Calculated properties

[r2SCAN] ScRu4Ga4 (space group I4/mmm): K0 = 160 GPa
[r2SCAN+D4] CuGaCl4 (space group P-42c): K0 = 17 GPa
[r2SCAN] ScTi3C3 (space group Pm-3m): K0 = 200 GPa
[r2SCAN+rVV10] RbTi3Bi5 (space group P6/mmm): K0 = 34 GPa
[r2SCAN+U] Cs4KNiO4 (space group P2_1/c): K0 = 20 GPa
[r2SCAN] Mn2Fe2Al2Si5 (space group P-4c2): K0 = 142 GPa
[r2SCAN] La3NiRh2P3 (space group P6_3/mmc): K0 = 117 GPa
[r2SCAN+U] NiTiSi2O7 (space group P1): K0 = 166 GPa
[r2SCAN] Ni3PtZn4 (space group Pmmm): K0 = 176 GPa
[r2SCAN] Ti5ON4 (space group R-3m): K0 = 276 GPa
[r2SCAN] ScSbO4 (space group P2/c): K0 = 182 GPa
[PBEsol] ThFeCoSi2 (space group I-4m2): K0 = 172 GPa